Simulation summary

We ran r²SCAN on cubic cobalt disilicide (CoSi2) in #225 (fluorite-type structure, in uniaxial strain normal to (111), lateral lattice held) (remark: past the first instability in r2SCAN) and found that its strain energy at 27% tensile strain is 481.6 meV/atom, its strain energy at 30% tensile strain is 570.1 meV/atom, its strain energy at 33% tensile strain is 661.7 meV/atom and its strain energy at 33.8% tensile strain is 684.6 meV/atom. We ran r2SCAN with HSE06 band edges on an interstitial chlorine atom (Cl_i) in wurtzite beryllium oxide in #186 (in the growth that favours it most, with chemical potentials relative to the elements of -1.2 eV for Cl) (remark: a lower state may be missing; not checked against measurements) and found that its formation energy (charge 0, Fermi level at VBM) is 11.55 eV. When the reaction RuCl2(CO)3* + B* → RuCl(CO)3* + BCl* on the Ru(0001) surface is calculated with harmonic transition-state theory on optB88-vdW//rev-vdW-DF2 (remark: the same calculation in rev-vdW-DF2 missed its lab check on barriers), the log10 of the site-normalized forward rate constant in s⁻¹ at unit coverages, 200 °C is 4.1, the log10 of the site-normalized forward rate constant in s⁻¹ at unit coverages, 300 °C is 5.4, the log10 of the site-normalized forward rate constant in s⁻¹ at unit coverages, 400 °C is 6.4 and the log10 of the site-normalized backward rate constant in s⁻¹ at unit coverages, 300 °C is 1.6. We ran BEEF-vdW on rev-vdW-DF2 geometries on an ordered monolayer of the thiol C6H6S (R-SH → RS* + ½ H2, R = phenyl) on bare Cu(111) surface (remark: not checked against measurements; without the metal adatoms that real thiolates bind; a small difference, which magnifies errors) and found that its differential reaction energy per molecule from 3.64 to 4.55 molecules/nm² (negative = favorable) is -0.3 eV and its differential reaction energy per molecule from 4.55 to 5.21 molecules/nm² (negative = favorable) is 1.7 eV. When a tantalum-on-scandium substitution (TaSc) in cubic scandium trialuminide (Al3Sc) in #221 (rich limits set by the pure elements or spontaneous vacancies, ignoring other compounds) is calculated with optB86b-vdW on r2SCAN geometries (remark: not checked against measurements), the E_sol(Ta), Al-rich, μ_Ta = E_bulk(Ta) is -0.71 eV and the E_sol(Ta), Sc-rich, μ_Ta = E_bulk(Ta) is 1.21 eV. When a Ga atom (with a share of the trapped electrons; neighbours O at 1.83, 1.85 and 1.92 Å; nearest metal Zn at 2.51 Å; 1.6 Å from the defect) at an O vacancy holding one H (charge -1; as H on metal; the missing O was bonded to 2 Ga and 2 Zn; nearest metals Ga at 1.5 Å, Ga at 1.6 Å, Zn at 1.9 Å, Zn at 2.4 Å and Zn at 2.9 Å) in amorphous Ga-Zn oxide (Ga:Zn = 1:1) is calculated with r²SCAN (remark: such values missed their lab check; a learned potential made the glass; metals trap two of the electrons, and in HSE06 such forms are almost never as stable as charge +1), the ⁷¹Ga quadrupole coupling constant (C_Q) is 19.3 MHz and the electric-field-gradient (EFG) asymmetry η is 0.45. We ran r2SCAN+rVV10 on a surface Si atom (bonded to 3 Si, and to B of the adsorbate; 0.2 Å below the adsorbate-free surface's top heavy atom) beside reacted BMe3 (split into C2H6B (on Si) and CH3 (on Si)) on clean Si(100)-p(2×2) with buckled dimers (coverage 0.85 per nm²) (remark: other products may be lower) and found that its length of the shortest silicon–silicon bond is 2.36 Å, its longest Si-Si bond distance is 2.43 Å and its interatomic distance of the Si-B bond (substrate to adsorbate) is 2.03 Å. We ran r2SCAN ΔSCF on an O atom (neighbours Ga at 1.87 Å (which has 4 O), In at 2.09 Å (6 O), Zn at 2.12 Å (4 O), In at 2.29 Å (6 O); 3.66 Å from the defect) at interstitial H (charge -1; as H on metal; nearest metals Ga at 1.6 Å, Zn at 2.1 Å, Ga at 2.6 Å, Zn at 2.7 Å and Ga at 3.1 Å) in amorphous oxide with a metal composition of In:Ga:Zn = 1:1:2 (remark: not checked against measurements; a learned potential made the glass; usually not the lowest form at this charge; without the cell's charged background, about 0.2 eV higher per unit of positive charge) and found that its XPS chemical shift ΔEb of the O 1s level relative to its mean in the defect-free film is -0.05 eV. We ran DD-RSH-CAM on interstitial Ti in monoclinic ZrO2 in P21/c (remark: a lower state may be missing; this method missed its lab check on levels) and found that its FWHM at 300 K of the luminescence from hole capture by a centre of charge +3 is 0.78 eV. We ran B3LYP-D4/C-PCM on the first transition state in the aqueous cleavage of the Si-O bond of Si(OSiH3)(OH)2-OSiH3 (a cluster model of SiO2) by HF (4 further explicit waters, etchant at 1 mol/L, associative path; at this point: Si-F forms) and found that its internuclear distance of the scissile Si–O bond to the leaving group is 1.633 Å, its imag. freq. (abs. value) is 148 cm-1, its bond-forming Si–F distance is 2.263 Å and its ∠(forming bond, bond to LG) is 83 °. When the 24 In atoms in a-InGaZnO4 (cooling rate 270 K/ps) (defect-free, quenched sample 6) is calculated with r²SCAN (remark: such values missed their lab check, which had only other elements; a learned potential made the glass), the mean absolute ¹¹⁵In quadrupolar coupling constant C_Q over all sites is 227 MHz, the average absolute nuclear quadrupole coupling constant (C_Q) of ¹¹⁵In for the 10 sites with 5-fold oxygen coordination is 262 MHz and the average absolute nuclear quadrupole coupling constant (C_Q) of ¹¹⁵In for the 13 sites with 6-fold oxygen coordination is 201 MHz. We ran r²SCAN on a Zn atom (bonded to 4 O; to 5 O without the defect; 2.44 Å from the defect) at interstitial H (charge -1; as a hydroxyl; nearest metals Zn at 2.3 Å, Zn at 2.4 Å, Ga at 2.4 Å, Zn at 2.7 Å and Zn at 2.9 Å) in amorphous In-Ga-Zn oxide (In:Ga:Zn = 1:3:6) (remark: such values missed their lab check; a learned potential made the glass; metals trap two of the electrons, and in HSE06 such forms are almost never as stable as charge +1) and found that its ⁶⁷Zn quadrupolar coupling constant C_Q is -21.0 MHz and its electric-field-gradient (EFG) asymmetry η is 0.77. We ran B2GP-PLYP-D3(BJ)//ωB97X-D3(BJ) on gaseous InF3(CO) (name: carbonyltrifluoroindium) (remark: not checked against measurements) and found that its ionization energy without geometry relaxation is 13.49 eV, its adiabatic ionization energy (AIE) including structural rearrangement of the cation is 11.69 eV and its vertical electron affinity EA_v is 0.56 eV. When the reaction Al(CH3CH(CH2)CH3)3Br* + TiBr3* → Al(CH3CH(CH2)CH3)2Br* + Ti(CH3CH(CH2)CH3)Br3* on Al-terminated γ-TiAl(110) is calculated with harmonic transition-state theory on r2SCAN+rVV10//rev-vdW-DF2 (remark: the same calculation in rev-vdW-DF2 missed its lab check on barriers; the slab's lower magnetic state isn't used), the log10 of the site-normalized backward rate constant in s⁻¹ at unit coverages, 300 °C is 0.5. When the reaction CH3N(CH2)CH2* + O* → CH3N(CH)CH2* + OH* on the Mo(110) surface is calculated with harmonic transition-state theory on rev-vdW-DF2 (remark: this method missed its lab check on barriers), the log10 of the site-normalized forward rate constant in s⁻¹ at unit coverages, 200 °C is 0.0, the log10 of the site-normalized forward rate constant in s⁻¹ at unit coverages, 300 °C is 2.2, the log10 of the site-normalized forward rate constant in s⁻¹ at unit coverages, 400 °C is 3.8 and the log10 of the site-normalized backward rate constant in s⁻¹ at unit coverages, 300 °C is 8.4. When near-interfacial V_O in an amorphous SiO2/InGaZnO4 bilayer, both layers amorphous (0.8 Å into the amorphous InGaZnO4 from interface 1, at a site bonded to 1 Ga + 1 In + 1 Si) is calculated with HSE06 (remark: one site in one model; this method missed its lab check), the isotropic hyperfine coupling constant A_iso of the 29Si nucleus with the most spin density, charge state +1 is -808.3 MHz. We ran transition-state theory on HSE06-D3(BJ)//r2SCAN+rVV10 on the reaction [C5H9O2]* + Ru(EtCp)2 → EtCp* + [C5H9O2]Ru(EtCp) (Ru(EtCp)2 = bis(ethylcyclopentadienyl)ruthenium) at a full inhibitor layer of pivalic acid (bound by tBuCOOH + NH2* → C5H9O2* + NH3; 3.4 per nm²) on amorphous Si3N4 with 4.3 NH2 and 4.3 NH per 100 Å² of surface (1.16 nm² cell, gas at 10 Pa) (remark: not checked against measurements; from a constrained structure, not a true saddle; its edge-sharing tetrahedra may be unusually reactive; one patch of a glass that a learned potential made; other bonds change too; the final products' energy is unknown; the slab has a lower form; with estimated vibrations) and found that its log10(r_net / s⁻¹) per site at 150 °C, competing reactions neglected is -111.4, its log10(r_net / s⁻¹) per site at 250 °C, competing reactions neglected is -90.4 and its log10(r_net / s⁻¹) per site at 350 °C, competing reactions neglected is -76.1. We ran HSE06 on a fluorine-on-carbon substitution (FC) in 4H-silicon carbide (in its lowest form at each charge) (remark: its two charges lie on unlike sites or axes; not checked against measurements) and found that its charge-state transition level (3+/+) referenced to the VBM is 1.06 eV, its pressure coefficient of the (+3/+1) transition level relative to the valence band maximum is -1 meV/GPa and its ∂(E_CBM − ε(+3/+1))/∂P is 3 meV/GPa. When the reaction MoO2Cl2 → MoO2Cl* + Cl* at a full inhibitor layer of butylphosphonic acid (bound by BuPO3H2 + OH* → PC4H10O3* + H2O; 3.3 per nm²) on amorphous HfO2 with 6.7 OH per nm² (1.19 nm² cell, gas at 10 Pa) is calculated with transition-state theory on HSE06-D3(BJ)//r2SCAN+rVV10 (remark: not checked against measurements; an unconfirmed saddle; one patch of a glass that a learned potential made; the product can fall back, so it assumes a further step that takes 1 s; with estimated vibrations), the log10(r_net / s⁻¹) per site at 250 °C, competing reactions neglected is -4.7, the log10(r_net / s⁻¹) per site at 400 °C, competing reactions neglected is -6.7 and the log10(r_net / s⁻¹) per site at 550 °C, competing reactions neglected is -8.0. We ran rev-vdW-DF2 on cleavage of hydrogen from surface-bound CH3C(CH3)N, with CH3C(CH2)N and H both staying adsorbed, on θ-CuAl2(001) terminated by aluminum (remark: not checked against measurements) and found that its ΔE of reaction with adsorbates at infinite separation is 0.19 eV. When the reaction [C4H9S]* + MoO2Cl2 → Cl* + [C4H9S]MoO2Cl at a full inhibitor layer of butanethiol (bound by BuSH + OH* → C4H9S* + H2O; 4.1 per nm²), less one molecule per cell, on amorphous WO3 with an OH density of 4.1 nm⁻², as a model of native W oxide (1.46 nm² cell) is calculated with optB88-vdW//r2SCAN+rVV10 (remark: not checked against measurements; one patch of a glass that a learned potential made; other bonds change too; the separated products may be too high), the overall reaction energy, separated reactants to separated products is 0.42 eV. We ran rev-vdW-DF2 on SiH3 on the (111) surface of iridium (remark: some starts fell apart, so it may be short-lived) and found that its Bader net charge Q_ads is 0.43 e, its change in work function due to adsorption of one adsorbate per 1.03 nm² is -0.03 eV and its ω_max of the adsorbate (harmonic) is 2111 cm-1. When interstitial oxygen near the interface between Si4O5N2 and Si(001) (8.1 Å into the Si from interface 1, bonded to 2 Si at charge 0, Fermi level at the VBM of Si, against O2 molecules) is calculated with HISS (remark: one site in one model; not checked against measurements), the E_form(q = 0) is -2.95 eV. We ran HSE06-D3(BJ)//r2SCAN+rVV10 on the reaction SiH2Cl2(g) → SiHCl2* + H* (dissociative adsorption) at the two atoms of one dimer (bare Si and bare Si) on clean Si0.5Ge0.5(001) 2x1 (2.46 nm² cell) (remark: r2SCAN+rVV10 missed its lab check on barriers; one random arrangement of the alloy) and found that its activation barrier from the adsorbed state is 0.17 eV, its TS energy vs. separated reactants is -0.36 eV, its reverse barrier is 2.09 eV and its energetic span of the reaction path (largest rise from any state to a later one) is 0.17 eV.